Nb_3/GaAs(110) (clean surface), unreacted with the surface by r2SCAN+rVV10 (remark: this method missed its lab check; an atom lies within the surface; the two forms lie at unlike depths, so it's no preference of shape; the heaped form may be barely stable, or a saddle; the flat form isn't level) => energy of the heaped or upright form less the flat-lying form 2.39 eV
Au_5 on single-layer MoTe2, unreacted with the surface by DFT (PBEsol) (remark: the same calculation in r2SCAN+rVV10 missed its lab check; the program warned about an electronic state; the flat form isn't level) => energy of the heaped or upright form less the flat-lying form 0.12 eV
a 6-atom Ir cluster on bare monoclinic ZrO2(-111), unreacted with the surface by DFT (PBEsol) (remark: the same calculation in r2SCAN+rVV10 missed its lab check) => energy of the heaped or upright form less the flat-lying form -0.40 eV
Co6 cluster adsorbed on the clean (001) surface of monoclinic WO3, unreacted with the surface by DFT (PBEsol) (remark: the same calculation in r2SCAN+rVV10 missed its lab check; may include a change of the surface itself; an atom lies within the surface; the flat form isn't level) => energy of the heaped or upright form less the flat-lying form -0.70 eV
In_6 cluster on α-cristobalite SiO2(101) (2.4 OSiMe3/nm², 2.4 OH/nm²), unreacted with the surface by DFT (PBEsol) (remark: the same calculation in r2SCAN+rVV10 missed its lab check; may include a change of the surface itself) => energy of the heaped or upright form less the flat-lying form -0.43 eV
3-atom gold cluster supported on β-Si3N4(10-10) bearing 4.5 NH2 and 4.5 NH per square nanometre, unreacted with the surface by rev-vdW-DF2 (remark: the same calculation in r2SCAN+rVV10 missed its lab check; may include a change of the surface itself) => energy of the heaped or upright form less the flat-lying form 0.70 eV
Sb_6/TiC(100) (clean surface), unreacted with the surface by r2SCAN+rVV10 (remark: this method missed its lab check; a larger cell may hold a lower, longer shape) => energy of the heaped or upright form less the flat-lying form 1.04 eV
Sn5 cluster on freestanding monolayer MoS2 with one in 16 top S atoms missing, unreacted with the surface by rev-vdW-DF2 (remark: the same calculation in r2SCAN+rVV10 missed its lab check; the flat form isn't level) => energy of the heaped or upright form less the flat-lying form -0.59 eV